Calculated properties

[HISS] In3AlP3As [Cm, no. 8]: calculated Eg^dir = 2.042 eV